Simulation summary

1. Zr2Au3In3 (#38): GGA-PBE (remark: doubtful: it includes the strain energy of another functional's geometry) formation energy -0.3 eV atom⁻¹
2. MoAs (#194): DFT-LDA (remark: doubtful: it includes the strain energy of another functional's geometry) formation energy -0.3 eV atom⁻¹
3. Mo2CoNiSi8 (#10): GGA-PBE formation energy -0.2 eV atom⁻¹
4. Fe6PtAu (#123): optB88-vdW (remark: doubtful: it includes the strain energy of another functional's geometry) formation energy 0.1 eV atom⁻¹
5. Bi2P2S3 (R-3m): RPBE formation energy 0.2 eV atom⁻¹
6. InBP2 (#156): r2SCAN+D3(BJ) (remark: doubtful: it includes the strain energy of another functional's geometry) formation energy 0.1 eV atom⁻¹
7. InAgO (#67): BLYP (remark: doubtful: it relaxed to a cell whose proportions differ from the given one's by over 8%) formation energy -0.5 eV atom⁻¹
8. Ge2ZrTiO6 (Pmm2): r²SCAN formation energy -2.4 eV atom⁻¹
9. SrRuO3 (#63): MACE-MPA-0 (machine-learned potential) formation energy -1.9 eV atom⁻¹
10. ordered InTe0.5Se0.25S0.25 (#156), P3m1-type order, 12% pairs of dissimilar atoms: PET-MAD-S 1.6+D3(BJ) (machine-learned potential) formation energy -0.6 eV atom⁻¹
11. MgPb4Se2Te3 (I-4m2): GGA-PBEsol formation energy -0.3 eV atom⁻¹
12. PdCuAl4 (P4/mmm): PET-OMat-S (machine-learned potential) formation energy -0.3 eV atom⁻¹
13. ordered LiZnAs0.25P0.75 (#215): r²SCAN formation energy -0.6 eV atom⁻¹
14. YLaSi2O7 (#5): GGA-PBEsol formation energy -3.3 eV atom⁻¹
15. NbW2Mo3C6 (#156): revTPSS (remark: doubtful: it includes the strain energy of another functional's geometry) formation energy -0.3 eV atom⁻¹
16. La2ScAlO6 (#87): GGA-PBEsol formation energy -3.5 eV atom⁻¹